Crystal  Space group  Case  Method  Result
Fe₁₁ReY  Imm2  -  PBE  a-axis lattice constant 4.675 Å; cell parameter along the b axis 8.412 Å; lattice constant c 8.518 Å
SnZnO₂  Pm  -  PBE  a-axis lattice constant 3.597 Å; cell parameter along the b axis 3.439 Å; lattice constant c 5.246 Å; density 5.714 g/cm³; mean distance to the closest neighbouring atom 2.036 Å; ∠(a, c) of the conventional cell 104.5 degrees
ordered Sc₀.₅Al₀.₅N  P4/mmm  -  LDA  a-axis lattice constant 3.014 Å; lattice constant c 4.284 Å; density 4.266 g/cm³; mean distance to the closest neighbouring atom 2.131 Å
Ga₄Cu₃Ba  P4/mmm  -  PBE  a-axis lattice constant 4.333 Å; lattice constant c 8.256 Å; density 6.501 g/cm³; mean distance to the closest neighbouring atom 2.669 Å; d_min(Ga–first shell) 2.569 Å; distance from gallium to the furthest atom in its first coordination sphere 3.064 Å
Co₂Fe₂N  P4/mmm  P = 2.5 GPa  PBE  a-axis lattice constant 3.762 Å; lattice constant c 3.681 Å; density 7.763 g/cm³; mean distance to the closest neighbouring atom 2.015 Å; d_min(N–first shell) 1.840 Å; distance from nitrogen to the furthest atom in its first coordination sphere 1.881 Å
ordered W₀.₃₇₅Mo₀.₆₂₅N  P-6m2  P = 10 GPa  r2SCAN  a-axis lattice constant 2.822 Å; lattice constant c 22.82 Å; density 12.06 g/cm³; mean distance to the closest neighbouring atom 2.143 Å; d_min(Mo–first shell) 2.121 Å; distance from molybdenum to the furthest atom in its first coordination sphere 2.196 Å
FeBa₃N₃  P6₃/m  -  PBEsol  a-axis lattice constant 7.961 Å; lattice constant c 5.577 Å; density 5.531 g/cm³; mean distance to the closest neighbouring atom 2.188 Å
ordered Sn₀.₃Si₀.₂Ge₀.₅  R3m  uniaxial strain ε = -0.8% along [0001]  PBE  a-axis lattice constant 4.225 Å; lattice constant c 51.52 Å; density 4.849 g/cm³; mean distance to the closest neighbouring atom 2.537 Å; d_min(Si–first shell) 2.428 Å; distance from silicon to the furthest atom in its first coordination sphere 2.624 Å